[DFT-r2SCAN] NaTl2GaF6 (P-3m1, #164): volume = 18 Å3/atom
[DFT-PBEsol] ScNbS4 (P2/c): volume = 20 Å3/atom